r2SCAN predicts that Al9 Ca2 Sr3 (R-3m) has an unscreened Drude plasma frequency ħω_p of 3.29 eV, a minimum unscreened plasma energy over polarizations of 1.58 eV, a lowest plasmon energy ħω_pl of 12.27 eV, a solar absorptivity of the opaque material of 39 %, a visible light transmittance of a 10 nm film of 20 % and a width of the hyperbolic region of 0.00 eV.